DFT results

compound, space group, functional, remark, formation energy [eV/atom]
Cu2PbGeSe4, "I-4, no. 82", RPBE, -, -0.2
AuGaSTe, Fmmm, DFT (r2SCAN), -, 0.1
InB2AsBi2, "Cm, no. 8", DFT (PBEsol), doubtful: it includes the strain energy of another functional's geometry, 0.5
Ta3Mo2CrN6, "C2/m, no. 12", DFT (r2SCAN), doubtful: it includes the strain energy of another functional's geometry, -0.8